First-principles data

B2GP-PLYP-D3(BJ)//ωB97X-D3(BJ) gives the gas-phase EI fragmentation pathway TiCl$_2$(NH$_3$) + e⁻ → TiCl(NH$_3$) + Cl⁺ + 2e⁻ (remark: not checked against measurements; a ground state's spin is unsure) a 0 K thermochemical threshold energy of 18.09 eV.
r²SCAN-D4//ωB97X-D3(BJ) predicts that electron ionization of gaseous C$_4$H$_2$ with neutral loss of CHCC to leave CH⁺ and 2 free electrons (parent molecule: butadiyne) has a 0 K thermochemical threshold energy of 19.72 eV.
PBE0-D3(BJ)//ωB97X-D3(BJ) predicts that electron ionization of gaseous CF$_3$OO with neutral loss of CF$_3$ to leave O$_2$⁺ and 2 free electrons (parent molecule: trifluoromethylperoxyl radical) (remark: not checked against measurements) has a 0 K thermochemical threshold energy of 13.90 eV.
ωB97M-V//ωB97X-D3(BJ) predicts that the gas-phase dissociative ionization e⁻ + AlCl2(hfac) → AlCl2⁺ + hfac + 2 e⁻ (hfac: hexafluoroacetylacetonato) (remark: not checked against measurements) has a 0 K thermochemical threshold energy of 13.68 eV.
CCSD(T)//ωB97X-D3(BJ) gives the gas-phase ion-pair formation e⁻ + CF3CH=CF2 → CF2=CH⁻ + CF3⁺ + e⁻ (parent molecule: 1,1,3,3,3-pentafluoropropene) (remark: not checked against measurements) a 0 K thermochemical threshold energy of 11.88 eV.
B2GP-PLYP-D3(BJ)//ωB97X-D3(BJ) predicts that the gas-phase dissociative ionization e⁻ + GaH2(NEtMe) → GaH2 + NEtMe⁺ (rearranged) + 2 e⁻ (remark: not checked against measurements) has a 0 K thermochemical threshold energy of 8.66 eV.
r²SCAN-D4//ωB97X-D3(BJ) predicts that the gas-phase EI fragmentation pathway SO(OH)$_2$ + e⁻ → S(OH)$_2$ + O⁺ + 2e⁻ (parent molecule: sulfurous acid) (remark: not checked against measurements) has a 0 K thermochemical threshold energy of 18.79 eV.
r²SCAN-D4//ωB97X-D3(BJ) predicts that the gas-phase dissociative electron attachment e⁻ + Cu(PMe3) → Cu⁻ + PMe3 (remark: not checked against measurements) has a 0 K thermochemical threshold energy of -0.07 eV.
CCSD(T)//ωB97X-D3(BJ) gives the gas-phase ion-pair dissociation e⁻ + TaF$_3$Cl → TaF$_3$⁺ + Cl⁻ + e⁻ (remark: not checked against measurements) a 0 K thermochemical threshold energy of 8.76 eV.
r²SCAN-D4//ωB97X-D3(BJ) gives the gas-phase dissociative ionization e⁻ + SnMe3(iPr) → SnMe3 + iPr⁺ + 2 e⁻ (remark: not checked against measurements) a 0 K thermochemical threshold energy of 9.73 eV.
B2GP-PLYP-D3(BJ)//ωB97X-D3(BJ) gives the gas-phase dissociative electron attachment e⁻ + InMe2(OH) → InMe2 + OH⁻ (remark: not checked against measurements) a 0 K thermochemical threshold energy of 2.23 eV.
PBE0-D3(BJ)//ωB97X-D3(BJ) gives the reaction C$_2$F$_5$CH=CH$_2$(g) + e⁻ → CF$_3$CFCHCH$_2$⁺(g) + F(g) + 2e⁻ (parent molecule: 3,3,4,4,4-pentafluoro-1-butene) a 0 K thermochemical threshold energy of 12.73 eV.